tetragonal CaPd₂P₂ in P4/mmm | r2SCAN | formation energy: -0.89 eV per atom
monoclinic InAlTe₃ in C2/m | PET-MAD-S 1.6+D3(BJ) (machine-learned potential) | formation energy: -0.42 eV per atom
monoclinic B₂Al₂PSb₂As in C2 | HSE06 | formation energy: 0.02 eV per atom
tetragonal MgZnSe₂ in I-42d | MS2 (remark: doubtful: it includes the strain energy of another functional's geometry) | formation energy: -1.00 eV per atom
tetragonal Ta₆Mn₄CoPd in I4/mmm | r2SCAN | formation energy: -0.09 eV per atom
trigonal BaPBiO₆ in P312 | r2SCAN | formation energy: -1.92 eV per atom
rhombohedral TiNb₂AlC₃ in R3m | HSE06 (remark: doubtful: it includes the strain energy of another functional's geometry) | formation energy: -0.42 eV per atom
trigonal Ti₂PtAl₃ in P3m1 | r2SCAN+SOC | formation energy: -0.34 eV per atom
orthorhombic Fe₅Si in Cmmm | PET-OMat-S (machine-learned potential) | formation energy: -0.18 eV per atom
monoclinic Cs₂HgBr₃Cl in Cm | r2SCAN | formation energy: -1.55 eV per atom
trigonal MgPb₂Se₃ in P-3m1 | HSE06 | formation energy: -0.83 eV per atom
tetragonal HfV₃N₄ in I4/mmm | RPA@r2SCAN | formation energy: -1.20 eV per atom
monoclinic InAl₃P₂Sb₂ in Cm | PBEsol | formation energy: -0.26 eV per atom
orthorhombic CaLaAg₄ in Imm2 | r2SCAN | formation energy: -0.29 eV per atom
tetragonal Cd₃SnS₄ in P4/mmm | vdW-DF3-opt1 | formation energy: -0.61 eV per atom
K2NiF4-type Ca₂SiO₄ | PBEsol+D3 | formation energy: -3.31 eV per atom [observed: Ca2SiO4 (phase not stated): formation enthalpy -538 kcal/mol (298 K)]